Computed values

Compound  Case  Theory  Remark  Result
Zr at the Σ13 symmetric tilt grain boundary of fcc Cu with boundary plane (431) and tilt axis [-111]  Γ = 1/0.98 atoms/nm²  r²SCAN  only its sign was checked against measurements  Rice-Wang embrittlement energy per solute atom, signed negative for embrittlers and positive for cohesion enhancers, solute at its lowest-energy site on either fracture surface 0.89 eV; ΔW_sep per unit area with the solute on its preferred fracture surface, at the most stable site 0.15 J/m^2
manganese at the coincidence-lattice interface between the (111) face of Ir and the (001) face of TiN  interfacial solute density of one atom per 1.02 nm², 16:11 surface cells in coincidence at 4.3°, TiN side strained by 3.6% and 0.3%  RPBE  the same calculation in r2SCAN missed its lab check; an idealized interface, with no sites tried inside the TiN  ΔW_sep per solute atom (Rice-Wang), solute on the Ir fracture surface, negative for embrittlement -0.14 eV
interstitial Al at the (11-21) twin boundary in WC-type TaN  one solute atom per 0.66 nm²  PBEsol  not checked against measurements  Rice-Wang embrittlement energy per solute atom, signed negative for embrittlers and positive for cohesion enhancers, solute at its lowest-energy site on either fracture surface -4.02 eV
Al-terminated θ-CuAl2(001)/O-terminated α-quartz SiO2(0001) coincidence interface with W on the Al site  interfacial solute density of one atom per 1.08 nm², 3:5 surface cells in coincidence at 15°, SiO2 side strained by 3.5% and -0.4%  RPBE  the same calculation in r2SCAN missed its lab check; an idealized interface, with no sites tried inside the SiO2; the partner has distorted; the conductor would break within itself first; the fracture surfaces are metastable; the bare oxygen-rich face may have a lower form  Rice-Wang change in work of separation per solute atom, solute on the CuAl2 fracture surface (negative if embrittling) 0.13 eV
Ru substituting for Sc at the Σ3 (112)[1-10] symmetric tilt grain boundary in L12 Al3Sc  one solute atom per 1.64 nm²  PBEsol  not checked against measurements; the cut leaves faces that lie above the crystal's plain ones  Rice-Wang change in work of separation per solute atom, solute left in its as-cleaved position (negative if embrittling) 0.07 eV
Cr at the Ru(0001)/TiN(111) coincidence interface with Ti-terminated TiN  interfacial solute density of one atom per 1.01 nm², 16:13 surface cells in coincidence at 13.9°, TiN side strained by 0.3% and 0.3%  r²SCAN  this method missed its lab check; an idealized interface, with no sites tried inside the TiN; the conductor would break within itself first  Rice-Wang change in work of separation per solute atom, solute on the TiN fracture surface (negative if embrittling) 0.54 eV; change in Griffith work of interfacial separation due to the solute, per unit area, solute on the TiN free surface after cleavage 0.09 J/m^2
Ir at the Σ19 (116)[1-10] symmetric tilt grain boundary in bcc Mo  one solute atom per 0.61 nm²  PBEsol  only its sign in r2SCAN was checked against measurements  Rice-Wang change in work of separation per solute atom, solute left in its as-cleaved position (negative if embrittling) 0.39 eV
fcc Ir Σ9 (114)[1-10] symmetrical tilt grain boundary with Ta impurity  Γ = 1/1.25 atoms/nm²  RPBE  only its sign in r2SCAN was checked against measurements; the parted cell's thin grains changed as it relaxed  Rice-Wang embrittlement energy per solute atom, signed negative for embrittlers and positive for cohesion enhancers, solute at its lowest-energy site on either fracture surface 0.10 eV